{"compound": "Pd₂PtSn", "space_group": "#123", "system": "-4.5% biaxial strain parallel to (001)", "method": "HISS", "calculated band-gap energy [eV]": 0.00}
{"compound": "ordered AlP₀.₄As₀.₄Sb₀.₂", "space_group": "#44", "method": "M06-2X", "calculated band-gap energy [eV]": 3.68}
{"compound": "platinum digermanide", "space_group": "#225", "method": "TPSS", "calculated band-gap energy [eV]": 0.00, "experiment": "PtGe2 (Pnnm): band gap = 0 eV (metallic, no gap)"}
{"compound": "ordered Zn₀.₅Cd₀.₅AlCl₄", "space_group": "#1", "method": "TASK", "calculated band-gap energy [eV]": 4.71}
{"compound": "Sn3Si7", "space_group": "I-4m2", "system": "-0.5% biaxial strain in the (001) plane", "method": "HSE12s", "calculated band-gap energy [eV]": 0.00}
{"compound": "InPt₂Zn", "space_group": "#25", "method": "HSE12", "calculated band-gap energy [eV]": 0.00}
{"compound": "Ag₄AuCu₃Sb₄", "space_group": "#121", "method": "DFT-PBEsol", "calculated band-gap energy [eV]": 0.00}
{"compound": "TiIrRhIn", "space_group": "I-4m2", "system": "+1% biaxial strain in the (001) plane, other dimensions held", "method": "hybrid DFT (HSE06)", "calculated band-gap energy [eV]": 0.00}
{"compound": "ordered ZnS₀.₅Se₀.₅", "space_group": "#156", "method": "RS-DDH", "calculated band-gap energy [eV]": 2.69}
{"compound": "Se₄Sn₂TaTe₂", "space_group": "#12", "method": "DFT (r2SCAN)", "calculated band-gap energy [eV]": 0.00}
{"compound": "YScGe2", "space_group": "Amm2", "method": "DFT (LDA)", "calculated band-gap energy [eV]": 0.00}
{"compound": "ordered Mg₀.₅Zn₀.₅O", "space_group": "#160", "system": "+2.4% biaxial strain parallel to (10-10)", "method": "GW (G0W0@r2SCAN)", "calculated band-gap energy [eV]": 3.50, "experiment": "Mg0.5Zn0.5O (alloy): band gap = 4.5 eV (film, metastable solid solution)"}
{"compound": "magnesium metaphosphate", "space_group": "#12", "system": "cell parameters taken from MgAs₂O₆", "method": "HISS+SOC", "calculated band-gap energy [eV]": 7.75}
{"compound": "Li₂RaS₄Si", "space_group": "#121", "method": "DFT-PBEsol", "calculated band-gap energy [eV]": 2.63}
{"compound": "CuPd₂V", "space_group": "#123", "method": "vdW-DF3-opt2", "calculated band-gap energy [eV]": 0.00}
{"compound": "Hf5TiS6", "space_group": "P-62m", "system": "+2% biaxial strain in the (0001) plane, other dimensions held", "method": "hybrid DFT (HSE06)", "calculated band-gap energy [eV]": 0.00}